## Y4CoAg(100) (C2/c), 8.1 Å slab
PBEsol results
nearest-neighbor distance averaged over all atoms: 2.721 Å
minimum interatomic distance: 2.531 Å

## ordered V2Al0.75Ga0.25 (Immm)
PBEsol results
near-Fermi-level density of states (DOS, window half-width ≈ 0.4 eV): 0.980 states/eV per atom
mixing enthalpy with respect to I4/mmm V2Ga and I4/mmm V2Al: 1.245 meV per atom

## B2 ScIr(110) (Pm-3m), 13.5 Å slab
SCAN+rVV10 results
remark: doubtful: it includes the strain energy of another functional's geometry
E_surf: 2.37 J m-2

## ordered CaLi4As1.5P0.5 (Pm)
PET-OMat-S (machine-learned potential) results
formation energy per atom: -0.86 eV per atom

## InGeS3 (P-31m), sheet, 2 layers
HISS results
valence band maximum below the vacuum level: 7.16 eV

## Sr2P (R-3m)
PBEsol results
formation energy per atom: -0.86 eV per atom

## Ru3Ir2Co (P-3m1)
r2SCAN results
remark: doubtful
incompressibility: 307 GPa

## Ba2Sr8Mg(100) (C2/m), 8.3 Å slab
HSE06 results
computed band gap: 0.00 eV

## HfVO4 (Pmmm)
HSE06 results
net spin moment: 0.17 μB/atom

## Ta5VMo4(110) (P4/mmm), 9.0 Å slab
r²SCAN+SOC results
remark: doubtful: it includes the strain energy of another functional's geometry
E_surf: 2.79 J m-2

## ordered In0.375Ga0.625P0.25Sb0.75 (Pmm2)
HSE12+SOC results
computed largest energy gap near the Fermi level: 0.405 eV
computed occupied-unoccupied gap: 0.405 eV

## BeCdSSe (P3m1), (11-20) surface, 17.1 Å film
r2SCAN results
electron affinity (EA): 3.46 eV

## La4Al3FeC4N4 (I-42m)
r2SCAN results
near-Fermi-level density of states (DOS, window half-width ≈ 0.4 eV): 0.196 states/eV per atom
DOS spin polarization near E_F: -60.94 %
largest local spin magnetic moment μ_spin: 2.256 Bohr magnetons

## Hf3RuCu2 (P4/mmm), (101) surface, 9.1 Å film
PBEsol results
E_surf: 2.31 J m-2

## CuAl2AsSe2 (I-4m2), Sb_Se center, 1-in-10 replacement
DD-r²SCANH results
remark: doubtful
computed largest energy gap near the Fermi level: 0.912 eV

## NiZnAs (F-43m), Al_Zn center, 1-in-8 replacement
MS-PBEl results
remark: doubtful: it includes the strain energy of another functional's geometry
substitution energy: -0.85 eV